First-principles data

the reaction NH3* + Cl* → NH2* + HCl* on Hf/N-terminated HfN(100)
functional: harmonic transition-state theory on RPBE//rev-vdW-DF2
remark: the program warned about an electronic state; freeing the products takes more than this barrier; a lower minimum lies just before the saddle; a reactant or product has no intact minimum
log10 k$_{fwd}$ (s⁻¹ per site, unit coverages) at 200 °C: -9.2
log10 k$_{fwd}$ (s⁻¹ per site, unit coverages) at 300 °C: -5.5
log10 k$_{fwd}$ (s⁻¹ per site, unit coverages) at 400 °C: -2.8